DFT results

PBEsol predicts that rutile TiO2 with 2 Ti replaced by Zn and 4 by Sb in a supercell of 12 formula units (lowest arrangement found, stress-free, space group Cmmm, the ideal rutile cell's axes a ≤ b, single domain at 0 K and fixed strain) (remark: the same calculation in r2SCAN+rVV10 missed its lab check; undoped rutile TiO2 comes out much too soft) has a smallest eigenvalue of the static dielectric tensor of 20.9, an intermediate principal static relative permittivity of 28.6 and a largest principal static dielectric constant of 44.0.
PBEsol gives rutile TiO2 with 1 In for Ti and 1 Ta for Ti in 16 formula units (lowest arrangement found, stress-free, space group Cm, the ideal rutile cell's axes a ≤ b, single domain at 0 K and fixed strain) (remark: the same calculation in r2SCAN+rVV10 missed its lab check; the rutile cell can't hold a distortion that may lower it; functionals disagree on how polar it is; the cell is polar, so this may be a frozen ferroelectric's response; undoped rutile TiO2 comes out much too soft) a smallest eigenvalue of the static dielectric tensor of 224, an intermediate principal static relative permittivity of 233 and a largest principal static dielectric constant of 343.
PBEsol gives perovskite CaTiO3:La,Na (1 La_Ca + 1 Na_Ca per 8 f.u.) (0 K clamped monodomain response, lowest-energy atomic arrangement found, zero-stress geometry in Pm, axes a_pc ≤ b_pc ≤ c_pc) (remark: the same calculation in r2SCAN+rVV10 missed its lab check; the perovskite cell's tilts and polarity may come from its cation order; the cell is polar, so this may be a frozen ferroelectric's response; r2SCAN+rVV10 overestimates undoped CaTiO3's permittivity) a smallest eigenvalue of the static dielectric tensor of 76.0, an intermediate principal static relative permittivity of 172 and a largest principal static dielectric constant of 355.